Computed values

Calculations on the gas-phase reaction Hf(CH3O)(MeCp)2(CH3) + SiH3NHSiH3 → Hf(N(SiH3)2)(MeCp)2(CH3) + CH3OH (second reactant: a molecular model of an imide bridge; surface modeled: silicon nitride) with ωB97X-D3(BJ) yield a ΔrS(298 K, 1 bar) of -48.9 J/(mol K) and a reaction zero-point energy change ΔE_ZPE of 5.1 kJ/mol. Calculations on the gas-phase abstraction Ru(EtCp)2 + H → Ru(cyclo[C(CHCH3)CHCHCHCH])(EtCp) + H2 with ωB97X-D3(BJ) yield a ΔrS(298 K, 1 bar) of 34.6 J/(mol K) and a reaction zero-point energy change ΔE_ZPE of -11.8 kJ/mol. With ωB97X-D3(BJ), we obtain for the gas-phase reaction SiCl(CH3)3 + SiF(OSiH3)3 → SiF(CH3)3 + SiCl(OSiH3)3 (second reactant: a molecular model of a fluoride; surface modeled: silica) a ΔrS(298 K, 1 bar) of 19.4 J/(mol K) and a reaction zero-point energy change ΔE_ZPE of -2.0 kJ/mol. Calculations on the gas-phase formation of Ta(CH3O)I4 and HI from TaI5 and CH3OH by protonolysis with ωB97X-D3(BJ) yield a ΔrS(298 K, 1 bar) of 0.1 J/(mol K) and a reaction zero-point energy change ΔE_ZPE of -11.1 kJ/mol. With ωB97X-D3(BJ), we obtain for the gas-phase ligand exchange TiF4 + AlH3 → TiHF3 + AlH2F a ΔrS(298 K, 1 bar) of 26.2 J/(mol K) and a reaction zero-point energy change ΔE_ZPE of 2.3 kJ/mol. With ωB97X-D3(BJ), we obtain for the gas-phase reaction Hf(CH3)2Cp2 + Si(OH)(OSiH3)3 → Hf(OSi(OSiH3)3)(CH3)2Cp + CpH (second reactant: a molecular model of a lone silanol; surface modeled: silica) a ΔrS(298 K, 1 bar) of 0.3 J/(mol K) and a reaction zero-point energy change ΔE_ZPE of -7.1 kJ/mol. Calculations on the gas-phase protolysis Ru(EtCp)(dmpd) + N2H4 → Ru(NH2NH)(dmpd) + EtCpH (EtCpH: 1-ethylcyclopentadiene, dmpd: 2,4-dimethylpentadienyl) with ωB97X-D3(BJ) yield a ΔrS(298 K, 1 bar) of 32.0 J/(mol K) and a reaction zero-point energy change ΔE_ZPE of -4.3 kJ/mol. With ωB97X-D3(BJ), we obtain for the gas-phase silylation reaction HfCl4 + SiHCl3 → Hf(SiCl3)Cl3 + HCl a ΔrS(298 K, 1 bar) of -2.3 J/(mol K) and a reaction zero-point energy change ΔE_ZPE of -7.3 kJ/mol. With ωB97X-D3(BJ), we obtain for the gas-phase silylation AlH(CH3)2 + Si2Cl6 → Al(SiCl3)(CH3)2 + SiHCl3 a ΔrS(298 K, 1 bar) of 17.0 J/(mol K) and a reaction zero-point energy change ΔE_ZPE of 5.5 kJ/mol. With ωB97X-D3(BJ), we obtain for the gas-phase insertion NbI5 + SiF2 → Nb(SiF2I)I4 a ΔrS(298 K, 1 bar) of -179.1 J/(mol K) and a reaction zero-point energy change ΔE_ZPE of 7.9 kJ/mol. Calculations on the gas-phase formation of In(HCOO)(CH3)2 and CH4 from In(CH3)3 and HCOOH by protonolysis with ωB97X-D3(BJ) yield a ΔrS(298 K, 1 bar) of -40.8 J/(mol K) and a reaction zero-point energy change ΔE_ZPE of 1.0 kJ/mol. Calculations on the gas-phase silylation ZnCl2 + Si2H6 → Zn(SiH3)Cl + SiH3Cl with ωB97X-D3(BJ) yield a ΔrS(298 K, 1 bar) of 12.0 J/(mol K) and a reaction zero-point energy change ΔE_ZPE of 1.6 kJ/mol.